Formula  Space group  Theory  Result
CrPtB  No. 63  r2SCAN meta-GGA  resistivity times mean free path along worst axis 65.3 ×10⁻¹⁶ Ω m²
Hf2ZrNi4Bi2Sb2  No. 121  r2SCAN shifted to the HSE06 gap  computed onset above band gap 0.44 eV; onset of direct absorption at 10 per μm 1.62 eV; direct absorption at 589 nm 42 per μm; efficiency of an ideal solar cell 0.5 μm thick by direct absorption 17.9 %
C3H6ClNO  P21/c  r2SCAN+rVV10  electron effective mass 2.60 m_e
NaMnPuCl6  No. 163  HSE06 hybrid DFT  computed least direct gap 3.65 eV
KCu2F5  C2/c  r2SCAN meta-GGA  electron mass (at 20° from [101]) 4.3 m_e; electron mass (along b) 6.6 m_e; electron mass (at 6° from [10−1]) 50 m_e
LaPdSn2  No. 63  r2SCAN meta-GGA  nearest neighbours (Pd–Sn) 2.60 Å; nearest neighbours (La–Sn) 3.49 Å
perovskite LuCrO3  -  r2SCAN+U  distance to the next valence band of its spin 0.00 eV
Ca2Fe2O7  No. 74  r2SCAN+U  bulk modulus 147 GPa
Sc3IrGe3  No. 62  r2SCAN meta-GGA  states at Fermi level with spin-orbit coupling 0.45 per eV per atom
CaTiMo(PO4)3  R3c  r2SCAN+U  electron density of states mass 20 m_e; effective density of conduction states at 300 K 2.3e+21 per cm³; distance to the next conduction band of its spin 0.03 eV; hole density of states mass 30 m_e; effective density of valence states at 300 K 4e+21 per cm³; distance to the next valence band of its spin 0.00 eV
Sc4RuRh2  No. 166  r2SCAN meta-GGA  permittivity at 633 nm (ε1) -3.6; permittivity at 633 nm (ε2) 13
LaCrC  No. 129  r2SCAN+rVV10  magnetic moment 0.00 μB/atom